[rev-vdW-DF2] subsurface interstitial S under the Nb(110) surface, 1.6 S atoms/nm², most stable site 2.15 to 4.3 Å deep (remark: this method missed its lab check on pure metals): S incorporation energy referenced to gaseous H2S minus H2 (negative means exothermic) = -0.59 eV, relative energy vs. surface S = 2.77 eV
[r²SCAN] amorphous InGaO_x (In/Ga = 1/2), Ga atom (bonded to 4 O; 2.90 Å from the defect) at an O vacancy (charge +2; the missing O was bonded to 1 In and 2 Ga; nearest metals Ga at 2.0 Å, Ga at 2.3 Å, In at 2.5 Å, Ga at 2.9 Å and Ga at 3.1 Å) (remark: such values missed their lab check; a learned potential made the glass): ⁷¹Ga QCC (C_Q) = 14.4 MHz, electric-field-gradient (EFG) asymmetry η = 0.63
[transition-state theory on rev-vdW-DF2//r²SCAN+rVV10] clean Si0.75Ge0.25(001)-(2×1) surface, pseudomorphically strained to Si (−1.0% strain), reaction Ga (adatom) + Si (top layer) → Ga (top layer) + Si (adatom) (an adatom's exchange into the top layer), periodic surface cell, 2.36 nm² (remark: not checked against measurements; a bare dimer is flat rather than buckled in some state; its electronic state is in doubt; one random arrangement of the alloy): log₁₀ of the first-order rate constant for barrier crossing at 400 °C, in s⁻¹ = 2.4, log₁₀ of the first-order rate constant for barrier crossing at 600 °C, in s⁻¹ = 4.7, log₁₀ of the first-order rate constant for barrier crossing at 800 °C, in s⁻¹ = 6.2, log₁₀ of the first-order rate constant for barrier crossing at 1000 °C, in s⁻¹ = 7.3
[HSE] β-Ga2O3 (space group C2/m), C on O's site next to Ge on Ga's site, in its lowest form at each charge (remark: the supercell may bias an open shell's anisotropy; its two charges lie on unlike sites or axes; not checked against measurements): CTL (0/-1) referenced to the valence band edge, cell volume changed hydrostatically by -1.5% = 3.476 eV, CTL (0/-1) referenced to the valence band edge, cell volume changed hydrostatically by +1.5% = 3.326 eV, Fermi level above E_V at which the stable charge state changes between 0 and -1, with -2% biaxial strain in the (001) plane = 3.462 eV, Fermi level above E_V at which the stable charge state changes between 0 and -1, with +2% biaxial strain in the (001) plane = 3.249 eV, thermodynamic transition level ε(0/-1) relative to the valence band maximum, uniaxial stress along [100] giving -1% strain = 3.445 eV, thermodynamic transition level ε(0/-1) relative to the valence band maximum, uniaxial stress along [100] giving +1% strain = 3.354 eV
[rev-vdW-DF2] substitutional Pd replacing one Si atom at a depth of 0.3 Å beneath the Si-terminated C49-TiSi2(021) surface, a < c < b axis convention (remark: this method missed its lab check on pure metals; the real surface would probably be partly covered by its own adatoms): energy to replace one silicon atom with palladium using the elemental solids as reservoirs = -0.29 eV, seg. energy (ref. like site at depth 5.1 Å, negative favors this site) = -0.36 eV
[r²SCAN] W2N (ditungsten nitride) (space group I4_1/amd, No. 141), calcium replacing tungsten (remark: not checked against measurements; the host's order may not be its lowest; the ideal crystal is unstable in this method): solution energy of Ca relative to bulk Ca and bulk W = -0.56 eV
[r²SCAN] amorphous In-Ga-Zn oxide (In:Ga:Zn = 5:1:6), O atom (bonded to 2 In and 2 Zn; 3.36 Å from the defect) at an O vacancy (charge 0; the missing O was bonded to 4 Zn; nearest metals Zn at 1.5 Å, Zn at 1.6 Å, Zn at 1.7 Å, Zn at 2.9 Å and Zn at 3.2 Å) (remark: not checked against measurements; a learned potential made the glass; with the core hole its sign may differ): initial-state contribution to the O 1s binding energy shift from the average over O atoms in the defect-free film = -0.14 eV, initial-state O 1s core-level shift (CLS) from the same atom's binding energy in the pristine structure = 0.03 eV
[RPBE//r²SCAN+rVV10] monoclinic ZrO2(001) with a bridging hydroxyl coverage of 7.5 OH/nm², reaction O-H* + O-HfCl3* → (O)2HfCl2* + HCl (later ligand exchange; following O-H* + HfCl4 → O-HfCl3* + HCl; the grafted Hf is bonded to two O and one OH of the surface), periodic surface cell, 1.07 nm² (remark: r2SCAN+rVV10 missed its lab check on barriers; a lower path may exist; the path ends above the lowest product, and the step's own rise may be far lower; the saddle may be that of another motion): overall kinetic barrier for reaction and desorption (largest cumulative climb between any state and a later one) = 1.61 eV
[r²SCAN] amorphous Ga-Zn oxide (Ga:Zn = 5:1), O atom (neighbours Ga at 1.84 Å (which has 4 O), Ga at 1.86 Å (3 O), Zn at 2.00 Å (4 O); 2.42 Å from the defect) at an O vacancy holding one H (charge 0; as H on metal; the missing O was bonded to 2 Ga and 1 Zn; nearest metals Ga at 1.8 Å, Zn at 2.0 Å, Ga at 2.2 Å, Ga at 2.6 Å and Ga at 2.8 Å) (remark: not checked against measurements; a learned potential made the glass; it may ionize in a larger cell; this form is never the stable one in HSE06): ¹⁷O isotropic hyperfine coupling constant = -45.8 MHz, smallest-magnitude principal value of the ¹⁷O hyperfine tensor = -36.2 MHz, ¹⁷O hyperfine principal value (intermediate in magnitude) = -36.5 MHz, largest-magnitude principal value of the ¹⁷O hyperfine tensor = -64.7 MHz
[PBEsol ΔSCF on r²SCAN geometries] diamond cubic Si (space group Fd-3m), Se on Si's site next to interstitial Ni, charge 0, atom: Se with 4 Si at 2.48 to 2.65 Å, part of the defect (remark: such values missed their lab check, which had only other elements; one k-point can split like atoms by about 0.3 eV; less sure, as charge may have moved towards the hole): Se 3d binding energy minus that of selenium substituting for silicon in charge state 0 = -0.07 eV
[HSE06 ΔSCF on r²SCAN+rVV10 geometries] OH/NH-terminated β-Si3N4(0001) with 6.0 OH nm⁻² and 6.0 NH nm⁻², N atom (in C16H40N4Ta, which has no bond to the surface; bonded to H, 2 C and Ta; donating an H bond to O) of reacted Ta(NtBu)(NEt2)3 (turned into C16H40N4Ta (with H from the slab, with no bond to the surface)), θ = 0.67 nm⁻² (remark: its lab check passed, but had no case like this; the surface is metastable, as it has a lower form; other products may be lower): N 1s BE (vs. E_vac of the adsorbate-free surface, one-point calibration to experiment) = 405.39 eV, binding energy offset of the nitrogen 1s photoemission peak from the substrate's own peak = 2.49 eV
[r²SCAN on HSE06 geometries] α-gallium(III) nitride, lead replacing gallium, S = 1/2 center, net charge 0, symmetry ~C3v: combined contribution of all gallium atoms to the net spin magnetisation = 0.03 electrons, combined contribution of all nitrogen atoms to the net spin magnetisation = 0.79 electrons, combined contribution of all lead atoms to the net spin magnetisation = 0.18 electrons
[GGA-PBEsol] SiO2(101) (α-cristobalite, 4.9 single silanols/nm²), band of the O-H stretch of hydrogen-bonded OH bonded to Si (the highest in wavenumber of 4 such; one mode per cell) at the reacting site before the step Si-O-H* + HfCl4 → Si-O-HfCl3* + HCl (earlier: SiCl4 binds at O-H and loses Cl as HCl, then H2O replaces the grafted group's Cl with OH, releasing HCl (three times)), supercell cross-section 1.6 nm² (remark: not checked against measurements): surface-normal component of the infrared intensity per cell = 270 km/mol
[rev-vdW-DF2] SiHI* dissociation to SiH* + I* on the CoSi2(110) surface exposing both Co and Si: length of the breaking Si-I bond in the transition state = 3.26 angstrom, abs(ν_imag) at the TS, rigid slab = 35 cm⁻¹, net charge on the adsorbate at the saddle point (Bader partitioning) = -0.23 e, E_ZPE(TS) − E_ZPE(IS) = -0.02 eV
[BEEF-vdW + harmonic transition-state theory on rescaled rev-vdW-DF2 geometries and vibrations] N diffusing inward at the Si-terminated hexagonal MoSi2(10-11) surface, adsorbed nitrogen at 5.6 atoms per nm² (4 per cell), only the most loosely bound atom leaving the adlayer, from its most favorable surface site to its most favorable site at most 2.15 Å below the surface (remark: not checked against measurements; the layer reconstructs the surface, and other reconstructions may be lower; metastable, as a structure with another adatom moved lies lower; a whole plane shifted sideways, so it may depend on the slab's size; a lower route may have been missed; the saddle leads to a state with another adatom moved): log₁₀[k(200 °C)/s⁻¹] = 0.7, log₁₀[k(300 °C)/s⁻¹] = 2.9, log₁₀[k(400 °C)/s⁻¹] = 4.4
[DD-RSH-CAM] cubic La2O3 (space group Ia-3), interstitial W (remark: a lower state may be missing; a charge may not be stable; this method missed its lab check on levels): zero-phonon line for hole capture in charge state +4 = 3.27 eV, E_rel (h⁺ capture at q = +4) = 1.31 eV, average vibrational quantum for hole capture by a center of charge +4 = 65 meV, HR factor S, lower limit (h⁺ capture, charge state +4) = 20.1, classical barrier height E_b for nonradiative h⁺ capture at q = +4 = 0.73 eV, peak photon energy emitted if hole capture by the +4 charge state is radiative = 1.96 eV
[r²SCAN] non-crystalline In–Ga–Zn oxide with [In]:[Ga]:[Zn] = 3:2:1, Zn atom (bonded to 4 O at 1.93 to 2.06 Å), defect-free, melt-quenched sample 4 (remark: such values missed their lab check; a learned potential made the glass): ⁶⁷Zn quadrupole coupling C_Q (eQV_zz/h) = 21.5 MHz, electric-field-gradient (EFG) asymmetry η = 0.29
[r²SCAN+rVV10//rev-vdW-DF2] reaction Rh(cod)(Cp)* → Rh(cod)* + (Cp)* on Rh(111) precovered with 1.3 (Cp) per nm², 1.57 nm² cell, cod: 1,5-cyclooctadiene (remark: the same calculation in rev-vdW-DF2 missed its lab check on clean surfaces' barriers; the path may rise further; any barrier to entering the layer is left out; only an estimate, as no saddle converged; the slab's lower magnetic state isn't used): TS energy vs. gas-phase reactant = -0.93 eV
[harmonic transition-state theory on RPBE//rev-vdW-DF2] reaction Ru(cymene)(tmm)* → Ru(cymene)* + tmm* on Ru(0001) precovered with 7.5 CO per nm², 1.59 nm² cell, cymene: p-cymene, tmm: trimethylenemethane (remark: the path may rise further; only an estimate, as no saddle converged; may be too fast, as any rise to the separated fragments isn't counted; the reactant is unbound in this method, so this means little): log10 k_f(200 °C) in s⁻¹ = -6.5, log10 k_f(300 °C) in s⁻¹ = -3.2, log10 k_f(400 °C) in s⁻¹ = -1.0
[CCSD(T)//ωB97X-D3(BJ)] gas-phase dissociative electron attachment e⁻ + Al(EtCp)Me2 → Al(EtCp)Me⁻ (rearranged) + CH3 (remark: not checked against measurements): thermochemical threshold at 0 K = 2.16 eV
[harmonic transition-state theory on r²SCAN+rVV10//rev-vdW-DF2] O-precovered Ir(211) (9.1 × 10¹⁴ O cm⁻²): O2* → 2 O*, cell cross-section 1.09 nm^2 (remark: the same calculation in rev-vdW-DF2 missed its lab check on clean surfaces' barriers; the layer has a lower arrangement that the search missed; the layer rearranges into a higher form than its reference, and a lower one may exist; the search may have missed a lower arrangement of the layer; any barrier to entering the layer is left out): log10 of the probability of reaction per impinging gas molecule at 300 °C, provided the layer does not block it = 0.0
[rev-vdW-DF2 on r²SCAN+rVV10 geometries] amorphous Hf2Si2O5N2, reaction Hf-O + HBr → Hf-Br + H-O of one molecule with one Hf-O bond, at the bond with the lowest transition state found (remark: barely checked against measurements; a learned potential made the glass; probably about 0.2 eV too low, to judge by coupled cluster on molecules; the search is unsure in glasses with a metal; the molecule may have easier ways to react; the attacked bond doesn't fully break): energy barrier relative to the most stable pre-reaction complex at the bond = 0.14 eV
[HSE06 on r²SCAN geometries] amorphous GaZnO_x (Ga/Zn = 1/2), O atom (bonded to 3 Ga and 1 Zn; 3.72 Å from the defect) at interstitial H (charge +1; as a hydroxyl; nearest metals Ga at 2.4 Å, Zn at 2.4 Å, Zn at 2.5 Å, Zn at 2.9 Å and Zn at 3.0 Å) (remark: such values missed their lab check; a learned potential made the glass; includes a lasting rearrangement of the glass; the sign means little, as η is near 1): ¹⁷O quadrupole coupling constant (C_Q) = -3.28 MHz
[ωB97X-D3(BJ)] reactant complex of the gas-phase ligand exchange Sb(N(CH3)2)3 + Al(CH3)3 → Sb(N(CH3)2)2(CH3) + Al(N(CH3)2)(CH3)2, singlet state: ΔS with respect to the free reactants at 298 K and 1 bar = -203.7 J/(mol K), Hirshfeld group charge Q of the atoms originating from the first reactant = 0.34 e
[r²SCAN] Ti-doped ZnO (P63mc, 6.25% of Zn sites substituted, 2.6×10²¹ cm⁻³), periodic array of neutral dopants, at the undoped r2SCAN lattice, site symmetry m (remark: not checked against measurements; another form is close in energy, and other methods may prefer it): ⟨Δa/a⟩ expected on full cell relaxation = 0.506 %, lattice strain Δc/c₀ at zero stress = 0.088 %, lattice strain perpendicular to the c axis upon cell relaxation = 0.715 %, linear lattice strain per unit dopant concentration = 1.91 Å3, theoretical shift in band-gap energy when only the dopants' lattice strain is included = -0.015 eV
[r²SCAN] diffusion of the pair of substitutional S and a vacancy on Si sites along the (011) twin boundary in MnP-type NiSi (remark: not checked against measurements): ΔE_m ([100]) = 1.45 eV, ΔE_m ([01-1]) = 1.51 eV, lowest activation energy for migration along the boundary minus that in the bulk = -0.02 eV, migration barrier in the easiest direction minus the bulk's, plus the segregation energy = -0.30 eV
[ωB97M-V/SMD//B3LYP-D4] the first transition state in the aqueous cleavage of the Ge-Si bond of Ge(SiH3)(OH)2-SiH3 (a cluster model of SiGe) by OH⁻, 2 further explicit waters, etchant at 1 mol/L, associative path; at this point: Ge-O forms and H transfer: WBI of the Ge–Si bond to the leaving group = 0.94, IAO net charge q(Ge) of the central atom = 0.87 e, IAO-derived partial atomic charge on the Si being displaced = 0.41 e, Wiberg bond index (WBI) for the incipient Ge–O bond = 0.06
[DLPNO-CCSD(T)/CBS//B3LYP-D4 plus ωB97M-V/SMD solvation] aqueous reaction H3PO4 + [Si(O)(OSiH3)3]⁻ → [Si(O)(OSiH3)2(OP(O)(OH)2)]⁻ + SiH3(OH), 1 M undissociated species in pure water, implicit solvent only (remark: checked against only a few measurements): free-energy change ΔG from reactants to products at 25 °C = -66.9 kJ/mol
[HSE] O_i near the a-ZrO2/a-Al2O3 interface, a-Al2O3 side, 2.6 Å from interface 2, nearest neighbors 2 Al and 1 O (q = +2), 3 Al (q = -2) (remark: one site in one model; a metastable level; the defect moves or rebonds away from this site; its depth differs with its charge; this method missed its lab check): ε(0/-1) − E_VBM, a-ZrO2 = 2.17 eV, E_CBM(a-ZrO2) − ε(0/-1) = 2.90 eV, ε(0/-1) − E_VBM, a-Al2O3 = 1.86 eV, E_CBM(a-Al2O3) − ε(0/-1) = 3.58 eV
[r²SCAN+rVV10//rev-vdW-DF2] CH3CHCH3* dissociation to CH3CHCH2* + H* on the Ti5Si3(0001) surface exposing both Si and Ti (remark: not checked against measurements; run without spin, with rev-vdW-DF2's change with spin added; the program warned about an electronic state): reaction energy for separately adsorbed reactants and products = -0.83 eV
[r²SCAN+rVV10] clean Mo(110), C atom (bonded to 3 H and N; one of 3 alike) of intact adsorbed AlH3(NMe3), θ = 0.89 nm⁻² (remark: at best metastable, as a reacted form is lower): C-H bond distance = 1.09 angstrom, C-N bond distance = 1.48 angstrom, z coordinate relative to the highest non-hydrogen atom of the slab without adsorbate = 4.5 angstrom
[CCSD(T)//ωB97X-D3(BJ)] process TiCl3(OAc)(g) + e⁻ → TiCl3(g) + OAc⁺(g, rearranged) + 2e⁻ (remark: not checked against measurements; some of this molecule's thresholds have a large triples correction): thermochemical threshold at 0 K = 11.97 eV